First-principles data

interstitial P in the subsurface region of the Si-terminated h-MoSi2(10-11) surface, energetically most favourable site 2.15–4.3 Å into the slab, at 1.4 P atoms per square nanometre / rev-vdW-DF2 (remark: metastable, as a structure with a displaced host atom lies over 1 eV lower) / vibrational frequency of P in the fixed host (lowest of three modes): 369 cm⁻¹ / vibrational frequency of P in the fixed host (middle of three modes): 385 cm⁻¹ / vibrational frequency of P in the fixed host (highest of three modes): 444 cm⁻¹